According to vdW-DF3-opt2, hexagonal MoPt₃Pd₃ [P6₃/m] has a volume of 15.1 Å³/atom.